Simulation summary

DFT-LDA predicts that monoclinic Ni4SiGe3 (P21/m) ((010) plane strained biaxially by -0.8%) has a V/N of 12.4 Å³/atom.